IrSi (space group Pnma, #62), C interstitial migration, parallel to [001], where diffusion is fastest, CH₄ and H₂ partial pressures of 1 bar each, dilute-solution approximation, ignoring compound formation by r2SCAN + harmonic transition-state theory (remark: not checked against measurements) => log10 of the permeability in atoms/(m s) (100 °C) -40.3, log10 of the permeability in atoms/(m s) (400 °C) -9.9, log10 of the permeability in atoms/(m s) (800 °C) 4.4
CTa (space group Fm3̄m, #225), N interstitial migration, p(N₂) = 1 bar, dilute-solution approximation, compound formation neglected by PBEsol + harmonic transition-state theory on rescaled r2SCAN geometries and vibrations (remark: not checked against measurements) => log10 of the permeability in atoms/(m s) (100 °C) -47.7, log10 of the permeability in atoms/(m s) (400 °C) -18.4, log10 of the permeability in atoms/(m s) (800 °C) -4.7
Si₂Ti (space group Fddd, #70), H interstitial migration, no tunneling, with a the shortest axis and c the longest, in the fastest direction, along [010], under 1 bar of H2, as if the solution stayed dilute and no compound formed by PBEsol + harmonic transition-state theory on rescaled r2SCAN geometries and vibrations (remark: not checked against measurements) => log10 of the permeability in atoms/(m s) (100 °C) 8.4, log10 of the permeability in atoms/(m s) (400 °C) 13.4, log10 of the permeability in atoms/(m s) (800 °C) 15.7
Al₂Pt (space group Fm3̄m, #225), F interstitial migration, p(HF) = p(H₂) = 1 bar, assuming a dilute solution and no compound formation by r2SCAN + harmonic transition-state theory (remark: not checked against measurements; a lower, broken-up form of the interstitial isn't counted; one hop wasn't confirmed by a DFT saddle, so a barrier may be higher; in at least one functional the barrier is too small to resolve) => log10 of the permeability in atoms/(m s) (100 °C) 1.0, log10 of the permeability in atoms/(m s) (400 °C) 8.5, log10 of the permeability in atoms/(m s) (800 °C) 12.1
AlCo (space group Pm3̄m, #221), Cl interstitial migration, p(HCl) = p(H₂) = 1 bar, assuming a dilute solution and no compound formation by r2SCAN + harmonic transition-state theory (remark: not checked against measurements; run without spin, though r2SCAN would give the crystal moments; the small cell strains the interstitial, raising its energy; the small cell strains the saddle, raising its energy) => log10 of the permeability in atoms/(m s) (100 °C) -104.4, log10 of the permeability in atoms/(m s) (400 °C) -50.2, log10 of the permeability in atoms/(m s) (800 °C) -25.0
AlOs (space group Pm3̄m, #221), H interstitial migration, tunneling neglected, 1 bar H₂, assuming a dilute solution and no compound formation by RPBE + harmonic transition-state theory on rescaled r2SCAN geometries and vibrations (remark: not checked against measurements) => log10 of the permeability in atoms/(m s) (100 °C) 6.1, log10 of the permeability in atoms/(m s) (400 °C) 12.1, log10 of the permeability in atoms/(m s) (800 °C) 14.8
Al (space group Fm3̄m, #225), O interstitial migration, p(O₂) = 1 bar, dilute-solution approximation, compound formation neglected by r2SCAN + harmonic transition-state theory (remark: this method missed its lab check on diffusivities; beyond the dilute limit, so only a formal value) => log10 of the permeability in atoms/(m s) (100 °C) 49.0, log10 of the permeability in atoms/(m s) (400 °C) 35.4, log10 of the permeability in atoms/(m s) (800 °C) 29.2
Pt (space group Fm-3m), N migration by the interstitial mechanism, under 1 bar each of NH3 and H2, as if the solution stayed dilute and no compound formed by r2SCAN + harmonic transition-state theory (remark: this method missed its lab check on diffusivities; run without spin, though r2SCAN would give the crystal moments) => log10 of the permeability in atoms/(m s) (100 °C) -36.0, log10 of the permeability in atoms/(m s) (400 °C) -9.3, log10 of the permeability in atoms/(m s) (800 °C) 3.3